When CaCu2O4 (I41/amd) is calculated with r2SCAN, the field gradient Vzz (Ca) is -6.06 ×10²¹ V/m², the field gradient's asymmetry (Ca) is 0.00, the quadrupole coupling size (Ca) is 5.98 MHz, the highest NQR line (Ca) is 1.28 MHz, the field gradient Vzz (Cu) is -14.7 ×10²¹ V/m² and the field gradient's asymmetry (Cu) is 0.20.
When rhombohedral UHo$_3$Rb$_3$S$_8$ (R$\bar{3}$m) is calculated with r2SCAN+rVV10, the electron density of states mass is 6.7 m_e, the effective density of conduction states at 300 K is 4.4e+20 per cm³, the distance to the next conduction band of its spin is 0.03 eV, the hole mass is 15 m_e, the hole density of states mass is 7.7 m_e and the effective density of valence states at 300 K is 5.4e+20 per cm³.
When hexagonal InAgMg (P$\bar{6}$2m) is calculated with r2SCAN, the plasma frequency is 6.39 eV, the rms Fermi velocity is 10.4 ×10⁵ m/s, the resistivity times mean free path is 13.1 ×10⁻¹⁶ Ω m², the lowest plasma frequency is 5.75 eV, the highest plasma frequency is 7.51 eV and the resistivity times mean free path along best axis is 9.87 ×10⁻¹⁶ Ω m².
When Y3Ir7B2 (R-3m) is calculated with r2SCAN, the absorption of a small sphere in water (400 to 700 nm) is 12 μm²/μm³ and the absorption of a small sphere in water (700 to 1350 nm) is 3.4 μm²/μm³.
We ran r2SCAN+rVV10 on tetragonal InBa$_4$Sb$_4$ (P4$_2$/nmc) and found that its bulk modulus is 33 GPa.
We ran r2SCAN on orthorhombic Al$_4$PdIrSr$_2$ (Amm2) and found that its absorption of a small sphere in water (400 to 700 nm) is 29 μm²/μm³ and its absorption of a small sphere in water (700 to 1350 nm) is 6.5 μm²/μm³.
We ran r2SCAN+rVV10 on tetragonal Cs$_2$GeI$_2$Cl$_4$ (I4/mmm) and found that its field gradient Vzz (Cl) is 19.2 ×10²¹ V/m², its field gradient's asymmetry (Cl) is 0.08, its quadrupole coupling size (Cl) is 37.9 MHz and its highest NQR line (Cl) is 18.9 MHz.
We ran r2SCAN+rVV10 on tetragonal SnRb$_2$IBr$_5$ (I4mm) and found that its field gradient Vzz (Rb) is -0.60 ×10²¹ V/m², its field gradient's asymmetry (Rb) is 0.01, its quadrupole coupling size (Rb) is 1.95 MHz, its highest NQR line (Rb) is 0.976 MHz, its field gradient Vzz (Sn) is -0.81 ×10²¹ V/m² and its field gradient's asymmetry (Sn) is 0.00.